β-Si3N4(0001) with 6.0 NH2 and 6.0 NH per nm², after adding 5.3 HCl per nm², one impact of a neutral 25 eV Ar atom, normal incidence (θ = 0°), target point 0.1 Å from the highest Si atom, passing 1.22 Å from H 4.1 Å above the top and 0.33 Å from H 3.1 Å above the top, slab held at 0 K, depth below the uppermost host atom (negative values above it) by r²SCAN molecular dynamics (remark: one trajectory, not a mean) -> depth of the projectile (at 1.2 fs) -6.81 Å, depth of the projectile (at 7.1 fs) -6.16 Å, depth of the projectile (at 13 fs) -5.51 Å, depth of the projectile (at 19 fs) -4.88 Å, depth of the projectile (at 24 fs) -4.41 Å, depth of the projectile (at 26.5 fs) -4.21 Å
hydroxylated (001) surface of monoclinic HfO2 with 7.6 bridging OH per nm², one impact of a neutral 25 eV Ar atom, incident along the normal, aimed at a point 0.1 Å from the highest Hf atom, on a line that passes 1.83 Å from O at the top and 1.78 Å from O 0.3 Å below the top, slab at 0 K, depths below the host's highest atom, negative above it by r²SCAN molecular dynamics (remark: one trajectory, not a mean) -> depth of the projectile (at 1.2 fs) -3.20 Å, depth of the projectile (at 7.1 fs) -2.55 Å, depth of the projectile (at 13 fs) -1.90 Å, depth of the projectile (at 18.9 fs) -1.26 Å, depth of the projectile (at 26.3 fs) -0.55 Å, depth of the projectile (at 30.5 fs) -0.33 Å